With RPBE//r2SCAN+rVV10, we obtain for the etch step OH(g) → OH (on the site's own Si and its neighbour Si), with the surface's Si-Si parted (the first reaction of OH• near the Si-Si back bond of (*Si)(*SiH)2Si(OH)) on Si(110), with one H on each top Si atom (1.25 nm² cell) (remark: r2SCAN+rVV10 missed its lab check on barriers; a barrierless path may exist; a lower path may exist; another bond may react more easily; semilocal DFT tends to lower or remove radicals' barriers) an activation barrier from the start of the path of 0.22 eV, an apparent activation barrier relative to the separated reactants of -1.41 eV and an Eb,rev of 0.13 eV.